First-principles data

La₂Si₃O₉ [P6₃/m, hexagonal]; r2SCAN0; magnetic moment 0.00 μB/atom
RuAuBe₂ [Fm-3m, cubic]; r2SCAN+rVV10; magnetic moment 0.00 μB/atom
Ta5Ge3 [I4/mcm]; r²SCAN; magnetic moment 0.00 μB/atom
NbNi3 [Pmmn]; r²SCAN; magnetic moment 0.00 μB/atom
Al8As7P [F-43m]; r2SCAN+rVV10; magnetic moment 0.00 μB/atom
Ca2Ni3O8 [C2/m]; r²SCAN; magnetic moment 0.00 μB/atom
Sc₆Ru₅Ag [P-3m1, trigonal]; r²SCAN; magnetic moment 0.00 μB/atom
GeP₄S₇ [P-3m1, trigonal]; HSE06+D3; magnetic moment 0.00 μB/atom
Ho2MgSn2 [P4/mbm]; r2SCAN+rVV10 (remark: 4f moments left out); magnetic moment 0.00 μB/atom
Na₅InO₄ [Pmmn, orthorhombic]; HSE; magnetic moment 0.00 μB/atom
Mn₃Co₈Si₅ [Pm-3m, cubic]; r²SCAN; magnetic moment 1.06 μB/atom
SrAg₃ [Pnma, orthorhombic]; r²SCAN; magnetic moment 0.00 μB/atom